Within r²SCAN-D4//ωB97X-D3(BJ), gaseous Re(OOH)Cl4 (remark: the singlet is spin-contaminated, so the true gap may be twice this; strong spin-orbit coupling is left out) is found to have an E(singlet) − E(triplet) of 32.5 kJ mol⁻¹.